| Crystal | Symmetry | Method | Remark | Fermi surface area summed over both spins [Å⁻²] | Mean Fermi velocity [×10⁵ m/s] | Density of states at the Fermi level [states/(eV atom)] |
|---|---|---|---|---|---|---|
| Zr2Al | I4/mcm | TASK | not checked against measurements | 22.3 | 4.16 | 0.783 |
| AlB2-type niobium diboride | - | RPBE | not checked against measurements | 49.9 | 8.61 | 0.356 |
| L12 ScIr3 | Pm-3m | r²SCAN | not checked against measurements | 48.7 | 5.35 | 1.15 |
| PdBi | P6_3/mmc | r²SCAN | not checked against measurements | 29.2 | 10.6 | 0.412 |